DFT results

- Al5Zn [Amm2, no. 38]: r²SCAN avg. Bader charge (Zn) -0.48 e, avg. Bader charge (Al) 0.10 e
- TiPb2F8 [C2/m, no. 12]: HSE theoretical smallest direct band-gap energy Eg,dir 4.65 eV, theoretical Eg^SOC 4.62 eV, theoretical SOC-corrected minimum direct gap 4.62 eV
- Rb3VO3Se [R3c]: r2SCAN with spin–orbit coupling spin splitting ΔEVB 0.00 meV, CB spin splitting 0.00 meV
- Pd6Sr2BP [R-3m, no. 166]: r²SCAN ΔEf -0.7 eV per atom
- Sn2AuPd [P-3m1, no. 164]: r²SCAN minimum Pd–Sn interatomic distance 2.75 angstrom, minimum Pd–Au interatomic distance 2.82 angstrom
- AlGa2Mg8 [Immm, no. 71]: r²SCAN ħω_p 5.41 eV, root-mean-square Fermi velocity 8.02 ×10⁵ m/s, ρλ 14.4 ×10⁻¹⁶ Ω m², smallest intraband plasma frequency 5.21 eV, ωp,max 5.61 eV, ρ × λ (best axis) 13.5 ×10⁻¹⁶ Ω m²
- CrSiTe4 [C2/m, no. 12]: r2SCAN+rVV10 largest on-site spin moment (sphere-integrated) 2.89 μB
- La5Al2As [I4/mcm]: r²SCAN magnetization 0.012 T, Fermi-level spin polarization 2 %